{"formula": "rock-salt ScS", "xc": "DFT-PBE", "D(E) averaged from about 0.2 eV below to about 0.2 eV above EF [states/eV per atom]": 0.542, "Fermi velocity averaged over the Fermi surface [10⁵ m/s]": 7.145, "VRH shear modulus G [GPa]": 54.67, "isotropic Young's modulus in the Voigt–Reuss–Hill (VRH) scheme [GPa]": 138.8, "second-order elastic constant C11 [GPa]": 240.1, "second-order elastic constant C12 [GPa]": 30.42}